DFT results

At the DFT (PBEsol) level, YScGaN₃ (Imm2) (at 2.5 GPa) shows a calculated band gap of 0.84 eV. At the hybrid DFT (HSE06) level, Ag8In3Bi (R3m) shows a calculated band gap of 0.00 eV. At the HSE06+D3 level, CGa₄Cl₆O (R3m) shows a calculated band gap of 3.67 eV. According to DFT (r2SCAN), CaAgBi (P6₃mc) (at 2 GPa) (remark: doubtful: the gap is so narrow that the bands may be crossed or inverted) has a calculated band gap of 0.11 eV. According to hybrid DFT (HSE06), SrTaH7 (P21/m) (at 9 GPa) has a calculated band gap of 1.96 eV. At the rev-vdW-DF2 level, SnV₂S₅Te (P3m1) (on the lattice of SnMo2S5Te) shows a calculated band gap of 0.00 eV. At the hybrid DFT (HSE06) level, LuAuSi (P6̄m2) (+2.25% uniaxial strain along [0001]) shows a calculated band gap of 0.00 eV. At the RS-DDH level, Nb2SbO7F (Cmmm) shows a calculated band gap of 3.30 eV. At the HLE17 level, CaSbO₃ (R3̄) (on the lattice of CaBiO3) shows a calculated band gap of 1.71 eV. At the DFT (r2SCAN) level, D023 MnPd3 (I4/mmm) (-1.5% biaxial strain in the (001) plane) shows a calculated band gap of 0.00 eV. At the hybrid DFT (HSE06) level, Be2Sn2P3As (C2) shows a calculated band gap of 1.50 eV. According to r²SCAN+rVV10, InYAl (P6̄2m) has a calculated band gap of 0.00 eV. At the DFT (r2SCAN) level, Y4CdAuZn2 (Pmm2) (+2.25% biaxial strain in the (100) plane, other dimensions held) shows a calculated band gap of 0.00 eV. At the MS2 level, Cs₂AuH₅ (I4mm) (-1% biaxial strain in the (001) plane) shows a calculated band gap of 1.62 eV. According to DFT (PBEsol), Ti₃Ni₅Al₂ (P4/mmm) has a calculated band gap of 0.00 eV. At the hybrid DFT (HSE06) level, CuAgAl₂Te₄ (P1) (+3% biaxial strain in the (001) plane, other dimensions held) shows a calculated band gap of 0.73 eV. At the DFT (PBEsol) level, Ag₂HgGeS₄ (Pmn2₁) (on the lattice of Ag2HgGeSe4) shows a calculated band gap of 0.00 eV. According to HSE12, BNH₅Br (Cmc2₁) has a calculated band gap of 6.86 eV. As measured, unstrained SiO2 (amorphous, fused silica) has a band gap of 9.0 eV (298 K). At the hybrid DFT (HSE06) level, keatite (silicon dioxide) (P4₃2₁2) (-1.5% uniaxial strain along [001]) shows a calculated band gap of 7.50 eV. At the hybrid DFT (HSE06) level, In₂Al₅N₆As (R3m) shows a calculated band gap of 0.00 eV. At the OFR2 level, AlW₄Mo₅ (P4/mmm) shows a calculated band gap of 0.00 eV. At the DFT (PBEsol) level, Ba₄Au₂O (P2₁/m) shows a calculated band gap of 0.00 eV. At the HSE12 level, TaV₃Co₄Ge₄ (P1̄) shows a calculated band gap of 0.00 eV. At the DD-RSH-CAM level, β-krypton difluoride (P4₂/mnm) shows a calculated band gap of 8.47 eV. At the DFT (PBEsol) level, ZnV2O4 (I41/amd) (at 6 GPa) shows a calculated band gap of 0.00 eV. At the DFT (PBEsol) level, CaRhIn₂ (Cmcm) shows a calculated band gap of 0.00 eV. In the lab, SrHfO3 (cubic perovskite, Pm-3m) shows a band gap of 6.1 eV. According to DFT (r2SCAN), tetragonal strontium hafnate (I4/mcm) has a calculated band gap of 4.65 eV. According to DFT (r2SCAN), Y₄Zn₃Ga (R3̄m) has a calculated band gap of 0.00 eV. Measurements on Cu2CdSnS4 (I-42m) find a band gap of 1.38 eV (tetragonal). According to AM05, stannite CCdTS (I4̄2m) (remark: doubtful: the gap is so narrow that the bands may be crossed or inverted) has a calculated band gap of 0.08 eV. At the HSE12 level, Hf5C4O (R-3m) (-3% uniaxial strain along [11-20]) shows a calculated band gap of 0.00 eV. According to r²SCAN+SOC, AuCu₂Mg (I4̄m2) has a calculated band gap of 0.00 eV. According to TASK, ordered Cd₀.₅Zn₀.₅PbO₂ (Imm2) (at 5 GPa) has a calculated band gap of 2.46 eV.